Computed values

DFT (PBEsol) run on Sr₂Rh₂GeSi (space group P4mm) finished: second-order elastic constant C33 = 24.11 GPa, second-order elastic constant C44 = 26.71 GPa, VRH Poisson's ratio = 0.177, polycrystalline longitudinal sound velocity = 3.739 km s⁻¹, transverse sound velocity v_t of the polycrystalline aggregate = 2.342 km s⁻¹, elastic-constant Debye temperature T_D = 267.8 K
DFT (PBEsol) run on ScAgO2 (space group P63/mmc), on the lattice of LuAgO2 finished: second-order elastic constant C33 = 232.7 GPa, second-order elastic constant C44 = 23.31 GPa, VRH Poisson's ratio = 0.282, polycrystalline longitudinal sound velocity = 5.157 km s⁻¹, transverse sound velocity v_t of the polycrystalline aggregate = 2.840 km s⁻¹, elastic-constant Debye temperature T_D = 378.7 K